A neutral Ag-on-Ti antisite (next to 3 Ag, 5 Al, 4 Cu and 4 Ti) in Ti2AgCuAl2 in Amm2 (36-atom cell, from the pure elements) was studied in DFT (PBEsol), where its energy of formation equals 0.41 eV.